DFT results

With r2SCAN, we obtain for an O atom (bonded to 1 In and 3 Zn; to 1 In and 2 Zn without the defect; 3.17 Å from the defect) at an O vacancy (charge +2; the missing O was bonded to 1 In and 3 Zn; nearest metals In at 1.9 Å, Zn at 2.2 Å, Zn at 2.6 Å, Zn at 3.0 Å and Zn at 3.3 Å) in amorphous In-Zn-O with In:Zn = 1:1 (remark: such values missed their lab check; a learned potential made the glass; includes a lasting rearrangement of the glass; the sign means little, as η is near 1) a ¹⁷O QCC (C_Q) of 2.42 MHz and an asymmetry parameter η of the electric field gradient tensor of 0.98.
With LAK on r²SCAN geometries, we obtain for an O atom (bonded to 3 In and 1 Ga at 1.99 to 2.21 Å) in amorphous In-Ga-O with In:Ga = 2:1 (quenched structure 4, no defects) (remark: such values missed their lab check; a learned potential made the glass) a ¹⁷O QCC (C_Q) of 1.54 MHz.
Calculations on an O atom (bonded to 2 Ga and 1 Zn; 3.64 Å from the defect) at interstitial H (charge +1; as a hydroxyl; nearest metals Ga at 2.2 Å, Zn at 2.3 Å, Zn at 2.3 Å, Zn at 2.7 Å and Zn at 2.8 Å) in amorphous indium gallium zinc oxide with an atomic ratio of In:Ga:Zn = 1:3:6 with HSE06 on r²SCAN geometries (remark: such values missed their lab check; a learned potential made the glass; includes a lasting rearrangement of the glass) yield a ¹⁷O QCC (C_Q) of 5.19 MHz.
With r²SCAN with semicore states, we obtain for an O atom (bonded to 4 Zn at 1.90 to 2.01 Å) in amorphous In-Zn-O with In:Zn = 1:5 (quenched structure 6, no defects) (remark: such values missed their lab check; a learned potential made the glass) a ¹⁷O QCC (C_Q) of 0.96 MHz.
Calculations on an O atom (bonded to 2 Ga and 1 Zn; 3.71 Å from the defect) at an O vacancy holding one H (charge -1; as H on metal; the missing O was bonded to 2 Ga and 1 Zn; nearest metals Ga at 1.2 Å, Ga at 1.7 Å, Zn at 2.7 Å, Ga at 3.5 Å and Zn at 3.6 Å) in amorphous Ga-Zn-O with Ga:Zn = 1:1 with HSE06 on r²SCAN geometries (remark: such values missed their lab check; a learned potential made the glass; metals trap two of the electrons) yield a ¹⁷O QCC (C_Q) of 5.62 MHz.
Calculations on an O atom (bonded to 2 In and 2 Zn; 3.48 Å from the defect) at interstitial H (charge -1; as a hydroxyl; nearest metals Zn at 2.4 Å, Zn at 2.4 Å, Zn at 2.4 Å, Ga at 2.6 Å and In at 2.7 Å) in amorphous indium gallium zinc oxide with an atomic ratio of In:Ga:Zn = 5:1:6 with HSE06 on r²SCAN geometries (remark: such values missed their lab check; a learned potential made the glass; it may ionize in a larger cell; metals trap two of the electrons, and in HSE06 such forms are almost never as stable as charge +1; includes a lasting rearrangement of the glass; the sign means little, as η is near 1) yield a ¹⁷O QCC (C_Q) of 0.84 MHz.
Calculations on an O atom (bonded to 1 In and 2 Ga; 3.81 Å from the defect) at an O vacancy (charge +2; the missing O was bonded to 2 In and 1 Ga; nearest metals Ga at 2.0 Å, In at 2.4 Å, In at 2.4 Å, Zn at 3.1 Å and Ga at 3.3 Å) in amorphous indium gallium zinc oxide with an atomic ratio of In:Ga:Zn = 2:1:2 with LAK on r²SCAN geometries (remark: such values missed their lab check; a learned potential made the glass) yield a ¹⁷O QCC (C_Q) of 5.30 MHz.
Calculations on an O atom (bonded to 2 In and 1 Ga; to 3 In and 1 Ga without the defect; 3.39 Å from the defect) at interstitial H (charge +1; as a hydroxyl; nearest metals Ga at 2.4 Å, In at 2.6 Å, In at 2.7 Å, In at 2.8 Å and In at 3.1 Å) in amorphous In-Ga-O with In:Ga = 3:1 with LAK on r²SCAN geometries (remark: such values missed their lab check; a learned potential made the glass) yield a ¹⁷O QCC (C_Q) of 3.03 MHz.
With HSE06 on r²SCAN geometries, we obtain for an O atom (bonded to 2 In, 1 Ga and 1 Zn; 3.23 Å from the defect) at an O vacancy with one H 2.9 Å away (charge -1; as H on metal; the missing O was bonded to 2 In, 1 Ga and 1 Zn; the metals nearest to the vacant site are Ga at 1.4 Å, In at 2.0 Å, In at 2.2 Å, Zn at 2.4 Å and Ga at 3.2 Å) in amorphous indium gallium zinc oxide with an atomic ratio of In:Ga:Zn = 3:1:1 (remark: such values missed their lab check; a learned potential made the glass; the structure isn't a minimum in HSE06; it may ionize in a larger cell; metals trap two of the electrons, and in HSE06 such forms are almost never as stable as charge +1) a ¹⁷O QCC (C_Q) of 3.42 MHz.
Calculations on an O atom (bonded to 3 Ga; 3.00 Å from the defect) at an O vacancy (charge 0; the missing O was bonded to 3 Ga; nearest metals Ga at 1.5 Å, Ga at 1.6 Å, Ga at 2.1 Å, Ga at 3.6 Å and Ga at 3.7 Å) in amorphous Ga-Zn-O with Ga:Zn = 5:1 with r2SCAN (remark: such values missed their lab check; a learned potential made the glass) yield a ¹⁷O QCC (C_Q) of 6.13 MHz and an asymmetry parameter η of the electric field gradient tensor of 0.41.
With LAK on r²SCAN geometries, we obtain for an O atom (bonded to 2 Ga and 1 Zn at 1.82 to 1.97 Å) in amorphous indium gallium zinc oxide with an atomic ratio of In:Ga:Zn = 1:2:1 (quenched structure 5, no defects) (remark: such values missed their lab check; a learned potential made the glass; the sign means little, as η is near 1) a ¹⁷O QCC (C_Q) of -5.08 MHz.
Calculations on an O atom (neighbours Ga at 1.83 Å (which has 4 O), Ga at 1.88 Å (4 O), Zn at 2.06 Å (4 O); 2.06 Å from the defect) at an O vacancy (charge +2; the missing O was bonded to 3 Ga; nearest metals Ga at 2.1 Å, Ga at 2.1 Å, Ga at 2.6 Å, Ga at 2.8 Å and Zn at 2.9 Å) in amorphous Ga-Zn-O with Ga:Zn = 2:1 with LAK on r²SCAN geometries (remark: such values missed their lab check; a learned potential made the glass) yield a ¹⁷O QCC (C_Q) of 5.79 MHz and an asymmetry parameter η of the electric field gradient tensor of 0.56.